| compound | symmetry | system | functional | remark | result |
|---|---|---|---|---|---|
| O-covered Mo(110) (0.50 ML, threefold sites, 2×1) | - | Ga atom (bonded to 3 C, and to O of the surface) of intact adsorbed GaEt3, coverage 0.89 × 10¹⁴ cm⁻² | PBEsol ΔSCF on r2SCAN+rVV10 geometries | its lab check passed, but had no case like this; its calibration, in a metal, may not carry over; at best metastable, as a reacted form is lower | Ga 2p3/2 binding energy (referenced to the Fermi level, calibrated to one measured line) 1115.70 eV |
| gaseous AlMe2(CH2SiMe3) | - | name: dimethyl(trimethylsilylmethyl)aluminium | ωB97X-D3(BJ) | - | zero-point energy EZP 5.707 eV |
| amorphous multicomponent oxide with In, Ga and Zn cations in a mole ratio of 2:1:1 | - | O atom (bonded to 3 In and 1 Zn; 2.87 Å from the defect) at an O vacancy holding one H (charge +1; as H on metal; the missing O was bonded to 1 In, 1 Ga and 2 Zn; nearest metals In at 1.9 Å, Zn at 2.0 Å, Zn at 2.1 Å, Ga at 2.2 Å and Ga at 3.6 Å) | DFT (r2SCAN) | not checked against measurements; a learned potential made the glass; without the cell's charged background, about 0.2 eV higher per unit of positive charge; with the core hole its sign may differ | initial-state O 1s core-level shift (CLS) from the mean O binding energy in the defect-free film -0.10 eV; initial-state O 1s core-level binding energy shift relative to the same atom in the defect-free structure -0.18 eV |
| interstitial O in amorphous In-Ga-Zn oxide (In:Ga:Zn = 3:1:2) | - | at a site where it rests at charge 0 as a peroxide ion, with O bonded to In at 2.15 Å, In at 2.17 Å, and O bonded to Zn at 2.00 Å, In at 2.26 Å | DFT (r2SCAN) | a learned potential made the glass; not checked against measurements, and a related check on crystals missed; a single hole may be bound too weakly; one site in one model | effective Hubbard correlation energy U of the defect 0.03 eV |
| O_i in a-Ga-Zn-O (Ga:Zn = 2:1) | - | site where it relaxes to a peroxide ion in the 0 charge state, one O coordinated to Ga at 2.04 and 2.21 Å, the other to Zn at 1.94 Å and Ga at 2.03 Å, Fermi level at the CBM, relative to ½O₂ | DD-PBE0 | a learned potential made the glass; not checked against measurements, and a related check on crystals missed; one site in one model | charged-state formation energy (q = 0) 1.27 eV; charged-state formation energy (q = -2) -3.35 eV |
| reaction RuCp2* → Ru(cyclo[CCHCHCHCH])(Cp)* + H* on Al-terminated RuAl(100) precovered with 22.3 Ru per nm² | - | 1.61 nm² surface supercell | RPBE//rev-vdW-DF2 | the barrier may be far too high, as the path may not begin at the reactant's lowest pose; the program warned about an electronic state; the search may have missed a lower arrangement of the layer | saddle-point energy with respect to the gaseous reactant -1.78 eV |
| 4H-SiC | P63mc | P on C's site, 4H polytype, charge +1, C3v symmetry, atom: the defect's P, with 4 Si as neighbours | PBEsol at r2SCAN's lattice | - | Einstein frequency along the stiffest axis (all other atoms fixed) 471 1/cm |
| CH₃CH₂CH₂C(ads) → CH₃CH₂CHC(ads) + H(ads) on the Co(0001) surface | - | - | optB88-vdW//rev-vdW-DF2 | not checked against measurements | ΔE_rxn (species adsorbed separately) 0.05 eV |
| reaction Ni(Me-amd)2* → Ni(CH3NC(CH3)NCH2)(Me-amd)* + H* on Ni/Si-terminated NiSi(111) | - | Me-amd: N,N'-dimethylacetamidinate | harmonic transition-state theory on r2SCAN+rVV10//rev-vdW-DF2 | the same calculation in rev-vdW-DF2 missed its lab check on barriers | log10 of the rate constant of the forward reaction in s⁻¹ at 200 °C -2.0; log10 of the rate constant of the forward reaction in s⁻¹ at 300 °C 0.5; log10 of the rate constant of the forward reaction in s⁻¹ at 400 °C 2.3; log10 of the reverse rate coefficient in s⁻¹ per surface site at 300 °C, for unit coverages of the reacting species -11.0; log10 of the reaction probability per gas-surface collision at 300 °C 0.0 |
| gas-phase dissociative ionization e⁻ + SnMe3(dmae) → SnMe3 + dmae⁺ (rearranged) + 2 e⁻ | - | dmae: 2-dimethylaminoethoxo | B2GP-PLYP-D3(BJ)//ωB97X-D3(BJ) | not checked against measurements | 0 K thermochemical limit for the reaction 8.45 eV |
| Ir on W's site in amorphous W2C | - | mean over sites | DFT (r2SCAN) | a learned potential made the glass | q_Bader(Ir) -0.54 e; VB(Ir) 16.9 Å^3; local magnetic moment of Ir 0.0 μB; nearest-neighbor distance of Ir 2.16 Å |
| amorphous InGaZnO4 of low density (5.24 g/cm³) | - | O atom (bonded to 2 Ga and 1 Zn at 1.81 to 2.25 Å), defect-free, quenched sample 2 | HSE06 on r2SCAN geometries | such values missed their lab check; a learned potential made the glass | NQCC C_Q for ¹⁷O 5.75 MHz |
| AlN (wurtzite), Zn content 8.33% and Ti content 8.33% of cation sites | - | (0001) film, equibiaxial strain +1%, one SQS realization, cell contents Al₄₀Zn₄Ti₄N₄₈ | r2SCAN+rVV10 | this method missed its lab check | high-frequency dielectric constant perpendicular to the c axis 4.73; electronic dielectric constant along [0001] 5.11 |
| hydroxylated monoclinic HfO2(-111), with 2.3 terminal OH and 2.3 bridging OH per nm² | - | reaction OH* + aniline → NHPh* + H2O, 1.31 nm² cell | HSE06-D3(BJ)//r2SCAN+rVV10 | r2SCAN+rVV10 missed its lab check on barriers; a lower path may exist; an unconfirmed saddle | activation energy Ea referenced to the adsorbed state 1.16 eV; transition-state level, with the zero of energy at the separated reactants -0.60 eV |
| β-Si3N4(0001) with 6.0 NH2 and 6.0 NH per nm² | - | band of the symmetric C-H stretch of CH3 bonded to Si (3 modes per cell) at the reacting site after the step N-H* + SiMe3Cl → N-SiMe3* + HCl, 1.5 nm² cell | rev-vdW-DF2 | such values missed their lab check in r2SCAN+rVV10; the product may have lower forms | harmonic freq. (intensity-weighted avg.) 2924 1/cm |
| α-quartz SiO₂ | - | carbon-hydrogen pair (C_Si–Hᵢ), charge +1, atom: O with 1 C at 1.29 Å and 1 Si at 1.70 Å, 1.3 Å from the defect | PBEsol ΔSCF on r2SCAN geometries | such values missed their lab check | EB(O 1s) − EB(O 1s, perfect crystal) 2.84 eV |